elpasolite Cs₂NaLuF₆ by r²SCAN -> volume 18.1 Å³ per atom
ordered LuCuSe₁.₅S₀.₅ [P2₁, #4] by HSE06 -> computed band gap 1.94 eV
Fe1 Fr1 O6 Sn2 [P2/m, #10] by r²SCAN+U -> largest atomic moment 4.00 μB, magnetisation 0.00 T, lead of parallel spins over the best other order -6 meV per magnetic atom
RbSbSe2 [P-1] by r²SCAN+rVV10 -> volume 32.5 Å³ per atom
B1 Be7 P3 [Amm2, #38] by r²SCAN+rVV10 -> volume 11.0 Å³ per atom
Tb3MgRu2 [P4/mmm] by r²SCAN -> volume 22.6 Å³ per atom
Sc5Pt8Al3 [Pm-3m] by PBE -> formation energy -1.12 eV per atom
yttrium orthoaluminate [Pmc2₁, #26] by r²SCAN -> formation energy -3.57 eV per atom; vs observed: YAlO3 (perovskite, Pnma): formation enthalpy = -1813.4 kJ/mol (298 K)